First-principles data

AlMe2Cl adsorbed on bare wurtzite ZnO(10-10), coverage 0.75 per nm², reacted: split into AlCH3Cl (on O and Zn) and CH3 (on Zn), 1 Al-C bond opened by r²SCAN+rVV10 (remark: not checked against measurements; counts from the monomer, though the vapour can be largely dimers; other products may be lower) → reactive adsorption energy relative to the gas-phase molecule (negative = exothermic) -3.26 eV